Simulation summary

Formula, System, Theory, Remark, Result
amorphous 71Ta2O5-17Al2O3-12Y2O3 (mol%), -, r²SCAN+rVV10, a learned potential made the glass, material density 6.71 g/cc
amorphous Zr70Y21Hf9 oxide, -, r²SCAN+rVV10, a learned potential made the glass, "κ_min (Cahill-Pohl, 300 K) 1.0 W m-1 K-1; Cahill–Pohl κ_min in the high-temperature limit 1.2 W m-1 K-1; longitudinal elastic wave speed 5.78 km/s; vT 3.02 km/s"
a-Si0.79Al0.21O1.548N0.231, -, r²SCAN+rVV10, a learned potential made the glass; the cells have voids; this method failed its lab check; its conductivities tend to be low, Allen–Feldman thermal conductivity κAF at T = 100 K 0.436 W m-1 K-1; Allen–Feldman thermal conductivity κAF at T = 150 K 0.637 W m-1 K-1; Allen–Feldman thermal conductivity κAF at T = 200 K 0.782 W m-1 K-1; Allen–Feldman thermal conductivity κAF at T = 250 K 0.889 W m-1 K-1; Allen–Feldman thermal conductivity κAF at T = 400 K 1.08 W m-1 K-1; Allen–Feldman thermal conductivity κAF at T = 500 K 1.15 W m-1 K-1
amorphous Zr2Al2O7, "As on Al's site, mean over sites", r2SCAN meta-GGA, the same calculation in HSE06 failed its lab check; a learned potential made the glass, (2+/1+) thermodynamic transition level above the valence band edge 2.16 eV; (1+/0) thermodynamic transition level above the valence band edge 1.00 eV; (0/1−) thermodynamic transition level above the valence band edge 3.74 eV; (2+/0) thermodynamic transition level above the valence band edge 1.58 eV